{"compound": "alpha-phase Al2O3 with a clean exposed (1-102) plane", "system": "ordered monolayer of the thiol C8H18S (R-SH → RS* + H*, R = octyl, H* on a surface anion), 4.11 molecules per nm², 1 per cell", "method": "BEEF-vdW on rev-vdW-DF2 geometries", "remark": "this kind of calculation missed its lab check; such changes were mostly too negative", "surface-dipole contribution to the work function change on coating (vacuum-level step, no band bending) [eV]": 0.32}
{"compound": "Al substituting for Ni at the coincidence interface of Si-terminated NiSi2(111) with O-terminated α-quartz SiO2(0001)", "system": "one solute atom per 0.88 nm², matched at 7:4 surface cells, rotated by 19.1°, SiO2 strained by 2.4% and 2.4%", "method": "PBEsol", "remark": "not checked against measurements; an idealized interface, with no sites tried inside the SiO2; the partner has distorted", "E_seg at the most stable segregation site, relative to a substitutional site in bulk NiSi2 (negative if bound) [eV]": -1.50}
{"compound": "Ru", "space_group": "P63/mmc, no. 194", "system": "ordered W-for-Ru substitution (1 per 16 Ru sites), neutral Ru15W cell of symmetry P-6m2, in tension along [0001], other stresses relaxed", "method": "r2SCAN", "remark": "not checked against measurements; earlier instabilities weren't tested; the pure host has one before its peak", "tensile σ_ideal (first true-stress peak) [GPa]": 46.3, "engineering tensile strain at peak stress [%]": 11.2}
{"compound": "(-111)-oriented monoclinic HfO2 after surface hydroxylation (2.3 × 10¹⁴ terminal and 2.3 × 10¹⁴ bridging OH groups/cm²)", "system": "Zr atom (in H2O2Zr; bonded to 2 O, and to 2 O of the surface) of the adsorbed product of the step O-H* + O-Zr(OH)3* → (O)2Zr(OH)2* + H2O (earlier: ZrCl4 binds at O-H and loses Cl as HCl, then H2O replaces the grafted group's Cl with OH, releasing HCl (three times)), coverage 0.76 per nm²", "method": "HSE06 ΔSCF on r2SCAN+rVV10 geometries", "remark": "not checked against measurements; the product may have lower forms; less sure for a transition metal in a compound", "XPS chemical shift of Zr 3d5/2 vs. Zr bonded to 4 Cl in ZrCl4(g) [eV]": -2.35}
{"compound": "amorphous indium gallium zinc oxide with an atomic ratio of In:Ga:Zn = 1:2:1", "system": "O atom (bonded to 2 Ga and 1 Zn; 2.45 Å from the defect) at an O vacancy holding two H (charge 0; as two H on metals; the missing O was bonded to 2 Ga and 1 Zn; nearest metals Zn at 1.7 Å, Ga at 1.9 Å, Ga at 2.1 Å, Ga at 3.1 Å and Zn at 3.3 Å)", "method": "r2SCAN", "remark": "not checked against measurements; a learned potential made the glass; with the core hole its sign may differ", "O 1s BE shift (initial state only) vs. mean O BE of the defect-free film [eV]": -0.69, "initial-state O 1s core-level binding energy shift relative to the same atom in the defect-free structure [eV]": 0.04}
{"compound": "clean Rh(111)", "system": "band of the symmetric Rh-O stretch of O bonded to three Rh (one mode per cell) at the reacting site after the step OMe* → O* + CH3* (earlier: OMe is adsorbed alone), 1.0 nm² cell", "method": "PBEsol", "remark": "such values missed their lab check in r2SCAN+rVV10; the product may have lower forms", "harmonic vibrational frequency [cm-1]": 534}
{"compound": "gas-phase ligand-exchange reaction ReF6 + Al(C2H5)3 → Re(C2H5)F5 + Al(C2H5)2F", "method": "ωB97X-D3(BJ)", "ΔrS(298 K, 1 bar) [J/(mol K)]": 17.2, "zero-point energy difference (products minus reactants) [kJ/mol]": 6.5}
{"compound": "BN", "space_group": "F-43m", "system": "Mg on B's site, charge +1, spin 1, about C3v symmetry", "method": "HSE06", "remark": "probably depends on the cell's size", "total boron spin population [electrons]": -0.04, "total magnesium spin population [electrons]": 0.04, "total nitrogen spin population [electrons]": 2.00}